Calculated properties

1. Sr3AsSb (No. 221), 1.5 GPa: PBEsol+D3(BJ) (remark: doubtful: the gap is so narrow that the bands may be inverted) hole mass (harmonic mean over directions) 0.076 m_e
2. SiO2 (No. 70), -0.5% [100] uniaxial strain: GGA-PBE hole mass (harmonic mean over directions) 2.401 m_e, energy relative to the unstrained cell 0.111 meV/atom, uniaxial stress, positive in tension -0.506 GPa
3. SnO2 (No. 180): GGA-PBE (remark: doubtful) hole mass (harmonic mean over directions) 6.482 m_e
4. Hf3Ge3N8 (No. 146): BLYP hole mass (harmonic mean over directions) 1.419 m_e
5. SnSi5 (No. 119): LAK hole mass (harmonic mean over directions) 0.208 m_e
6. ordered Sn0.75Ge0.25O (No. 8): DFT-LDA hole mass (harmonic mean over directions) 0.832 m_e
7. Ga2B3N3P2 (No. 8), 15 GPa: GGA-PBEsol hole mass (harmonic mean over directions) 0.372 m_e
8. rock-salt MgS, +1% (001) biaxial strain: GGA-PBEsol hole mass (harmonic mean over directions) 0.484 m_e, energy relative to the unstrained cell 1.738 meV/atom, mean in-plane stress, positive in tension 1.609 GPa
9. ordered W0.5Mo0.5S1.25Se0.75 (No. 6), -2.4% [100] uniaxial strain: PBE+D3(BJ) hole mass (harmonic mean over directions) 0.846 m_e, energy relative to the unstrained cell 7.339 meV/atom, uniaxial stress, positive in tension -5.321 GPa
10. hexagonal MoTe2, +2.4% [1-100] uniaxial strain: rVV10 hole mass (harmonic mean over directions) 1.298 m_e, energy relative to the unstrained cell 4.646 meV/atom, uniaxial stress, positive in tension 2.300 GPa
11. ordered InTe0.5Se0.5 (No. 8), -2.4% [100] uniaxial strain: PBE+D3(BJ) hole mass (harmonic mean over directions) 0.123 m_e, energy relative to the unstrained cell 2.789 meV/atom, uniaxial stress, positive in tension -1.137 GPa
12. CuSbOSe (No. 160): WC hole mass (harmonic mean over directions) 0.483 m_e
13. Sr2TiSnO6 (No. 38): GGA-PBEsol (remark: doubtful) hole mass (harmonic mean over directions) 1.096 m_e
14. AgTlTeO3 (No. 45), +3.38% shear, axes [100] and [010]: rev-vdW-DF2 hole mass (harmonic mean over directions) 4.362 m_e, energy relative to the unstrained cell 0.494 meV/atom, shear stress 0.262 GPa
15. HfCl4 (P2/c), -1% uniaxial strain along [001]: optB88-vdW (remark: doubtful) hole mass (harmonic mean over directions) 1.825 m_e
16. Sc2InGaO6 (P-3m1), +1.5% uniaxial strain along [11-20]: GGA-PBE hole mass (harmonic mean over directions) 0.675 m_e, energy relative to the unstrained cell 0.484 meV/atom, uniaxial stress, positive in tension 0.866 GPa